Within HSE06, a Nb-on-Li antisite defect (Nb_{Li}) in ferroelectric LiNbO3 is found to have a trap level Et − Ev (4+/3+) of 3.75 eV, a trap depth Ec − Et (4+/3+) of 1.37 eV, a trap level Et − Ev (3+/2+) of 3.83 eV and a trap depth Ec − Et (3+/2+) of 1.29 eV.